First-principles data

## ordered Sn₀.₅Ge₀.₅O₂ (No. 65), (010) slab, film thickness 10.0 Å
HSE06 hybrid DFT results
calculated E_g^dir: 2.290 eV